DFT results

## tetragonal KN3, temperature: 300, bands: hse06, carriers: holes, doping: 19
r²SCAN's bands fitted to HSE06's (with spin-orbit coupling) results
SOC-included HSE06 gap of the input bands: 5.52 eV

## cubic Be4WO7 (space group #216)
r²SCAN's bands fitted to HSE06's (with spin-orbit coupling) results
SOC-included HSE06 gap of the input bands: 4.01 eV

## sulvanite Cu3TaS4, temperature: 300, bands: hse06, carriers: electrons, doping: 19
r²SCAN's bands fitted to HSE06's (with spin-orbit coupling) results
SOC-included HSE06 gap of the input bands: 2.93 eV

## tetragonal NaLiS (space group #129), temperature: 300, bands: hse06, carriers: holes, doping: 19
r²SCAN's bands fitted to HSE06's (with spin-orbit coupling) results
SOC-included HSE06 gap of the input bands: 4.17 eV

## wadeite-type K2Si4O9, temperature: 300, bands: hse06, carriers: holes, doping: 19
r²SCAN's bands fitted to HSE06's (with spin-orbit coupling) results
SOC-included HSE06 gap of the input bands: 6.65 eV

## SrAgSb (space group P63/mmc), temperature: 600, bands: hse06, carriers: electrons, doping: 19
r²SCAN's bands fitted to HSE06's (with spin-orbit coupling) results
SOC-included HSE06 gap of the input bands: 0.30 eV

## Ga9As7S2Cl2 (space group Imm2), temperature: 300, bands: hse06, carriers: electrons, doping: 19
r²SCAN's bands fitted to HSE06's (with spin-orbit coupling) results
SOC-included HSE06 gap of the input bands: 1.44 eV

## 3R beta-CuSCN (space group R3m), temperature: 300, bands: hse06, carriers: holes, doping: 19
r²SCAN's bands fitted to HSE06's (with spin-orbit coupling) results
SOC-included HSE06 gap of the input bands: 3.38 eV

## rhombohedral La2GeI2 (space group #166), temperature: 300, bands: hse06, carriers: holes, doping: 19
r²SCAN's bands fitted to HSE06's (with spin-orbit coupling) results
SOC-included HSE06 gap of the input bands: 0.61 eV

## tetragonal ZnBe4Se5 (space group #119), temperature: 300, bands: hse06, carriers: holes, doping: 19
r²SCAN's bands fitted to HSE06's (with spin-orbit coupling) results
SOC-included HSE06 gap of the input bands: 3.27 eV

## tetragonal AuBI4 (space group #112), temperature: 300, bands: hse06, carriers: holes, doping: 19
r²SCAN's bands fitted to HSE06's (with spin-orbit coupling) results
SOC-included HSE06 gap of the input bands: 2.80 eV

## LiCoSeS (space group P3m1), temperature: 300, bands: hse06, carriers: holes, doping: 19
r²SCAN's bands fitted to HSE06's (with spin-orbit coupling) results
SOC-included HSE06 gap of the input bands: 1.39 eV